Computed values

an O vacancy with added 2 H near the interface of HfO2 on Ge(001), 0.4 Å into the amorphous HfO2 from interface 1, the upper (001) face of Ge against HfO2
functional: HISS
remark: one site in one model; includes a wider rearrangement of the stack; not checked against measurements
binding energy (positive if bound) relative to 2 free H atoms (charge 0 before and after): 5.55 eV
binding energy (positive if bound) relative to 2 free H atoms (Fermi level at the CBM of Ge): 5.55 eV

alpha-quartz SiO2 in P3221, Ge on Si's site next to Mg on Si's site, charge -1, spin 1/2, about C1 symmetry, nucleus: Mg with 4 O at 1.83 to 1.97 Å, part of the defect, 1.97 Å from the atom with the most spin
functional: r2SCAN on HSE06 geometries
remark: HSE06, which gave the structure, may spread the hole too far; the isotropic part lacks core polarization
isotropic ²⁵Mg hyperfine coupling a: 3.73 MHz
axial ²⁵Mg hyperfine coupling b (A∥ = a + 2b): 0.08 MHz

TaN (tantalum nitride) in P6̄m2, #187, Be incorporated on the N sublattice, rich limits set by the pure elements or spontaneous vacancies, ignoring other compounds
functional: RPBE on r2SCAN geometries
remark: not checked against measurements; may not be converged with the cell's size
solution energy (Ta-rich, Be from bulk Be): 3.56 eV
solution energy (N-rich, Be from bulk Be): 5.45 eV

Y at a Σ = 5 (001) twist boundary in fcc Cu, one solute atom per 0.64 nm²
functional: r2SCAN meta-GGA
remark: this method missed its lab check
segregation energy from a substitutional site in bulk Cu (negative if bound) (most stable site): -1.32 eV

amorphous In-Ga-Zn-O (In:Ga:Zn = 1:3:2), O atom (neighbours Zn at 1.86 Å (which has 2 O), Ga at 1.87 Å (5 O), Zn at 1.97 Å (4 O); 1.79 Å from the defect) at an O vacancy with one H 3.9 Å away (charge 0; as H on metal; the missing O was bonded to 2 Ga and 1 Zn; the metals nearest to the vacant site are Zn at 1.4 Å, Ga at 1.9 Å, Ga at 2.3 Å, Zn at 3.1 Å and Zn at 3.7 Å)
functional: r2SCAN meta-GGA
remark: not checked against measurements; a learned potential made the glass; this form is never the stable one in HSE06
isotropic ¹⁷O hyperfine coupling: -34.7 MHz
principal ¹⁷O hyperfine value (smallest in size): -20.7 MHz
principal ¹⁷O hyperfine value (middle in size): -21.3 MHz
principal ¹⁷O hyperfine value (largest in size): -62.2 MHz

PtAl2 in Fm-3m, interstitial N, under 1 bar of N2, if no compound forms
functional: PBEsol on rescaled r2SCAN geometries
remark: not checked against measurements; the lowest interstitial has a host atom off its site, which may take a high barrier to reach; in the undisturbed crystal it would dissolve less, bind to vacancies much more strongly and perhaps move faster
log10 of the solubility in N atoms per host atom (100 °C): -6.9
log10 of the solubility in N atoms per host atom (400 °C): -5.3
log10 of the solubility in N atoms per host atom (800 °C): -4.5

wurtzite-phase AlN (0001) layer between two grounded Ru (0001) contacts, 8 cation planes thick, hcp Ru strained to fit the film, abrupt single-domain model, with 2/3 N added for each outermost cation at its top interface, polarized away from the top interface, planes counted from the interface that the polarization points away from
functional: r2SCAN+rVV10
remark: not checked against measurements
density of states at the Fermi level in cation plane 1: 0.0043 per eV per cation
density of states at the Fermi level in cation plane 2: 0.00039 per eV per cation
density of states at the Fermi level in cation plane 3: 4.2e-05 per eV per cation
density of states at the Fermi level in cation plane 4: 1.1e-05 per eV per cation
density of states at the Fermi level in cation plane 5: 4.2e-05 per eV per cation
density of states at the Fermi level in cation plane 6: 0.00039 per eV per cation

hydroxylated m-HfO₂(1̄11) (2.3 terminal OH and 2.3 μ-OH per nm²), band of the skeletal bend at C bonded to C and two O (mixed with the skeletal bend at C bonded to C and three F; one mode per cell) at the reacting site after the step OH* + CF3COOH → O2CCF3* + H2O, 1.3 nm² cell
functional: DFT (PBEsol)
remark: such values missed their lab check in r2SCAN+rVV10; the product may have lower forms
harmonic wavenumber: 775 cm-1